Formula & Symmetry & Case & Theory & Remark & Result \\
\hline
La2Ir2Ni & C2/m & Pt substituting for Ir, 1 in 12 & HISS & - & density of electronic states g(E) within roughly 0.4 eV on either side of the Fermi level 0.401 states/eV per atom \\
La$_3$In$_5$ & Cmcm, #63 & In-site Sn (site 3 of 3), 1/20 substitution & r²SCAN & - & density of electronic states g(E) within roughly 0.4 eV on either side of the Fermi level 0.651 states/eV per atom \\
omega-phase Ti & - & - & r²SCAN & - & density of electronic states g(E) within roughly 0.4 eV on either side of the Fermi level 1.030 states/eV per atom \\
Hf$_3$Se$_2$Te$_4$ & P3m1, #156 & neutral Se vacancy defect (site 1 of 2), supercell of 36 atoms & LDA & doubtful & density of electronic states g(E) within roughly 0.4 eV on either side of the Fermi level 0.345 states/eV per atom \\
FeCo2 & R3m & Ir substituting for Co (16-fold site), 1 in 16 & HSE & - & density of electronic states g(E) within roughly 0.4 eV on either side of the Fermi level 0.343 states/eV per atom; spin polarization ratio near the Fermi energy -40.37 %; net spin magnetization integrated over the cell 53.43 μ_B; maximum atom-resolved spin moment 3.299 μ_B \\
TiTa2Nb3C3 & R3 & Hf substituting for Ti, 1 in 4 & OFR2 & - & density of electronic states g(E) within roughly 0.4 eV on either side of the Fermi level 0.546 states/eV per atom \\
HfTa5N6 & P-3m1 & B substituting for N (site 3 of 3), 1 in 24 & HISS & - & density of electronic states g(E) within roughly 0.4 eV on either side of the Fermi level 0.225 states/eV per atom \\
CaPd$_4$Al$_6$ & P-6m2, #187 & neutral Pd interstitial, supercell of 33 atoms & HSEsol & - & density of electronic states g(E) within roughly 0.4 eV on either side of the Fermi level 0.267 states/eV per atom \\